compound & space group & method & calculated smallest direct gap [eV] & observed \\
\hline
AlSb & P4₂/mnm & r²SCANh & 1.709 & AlSb (phase not stated): smallest direct gap 2.3 eV (0 K, at zone centre) \\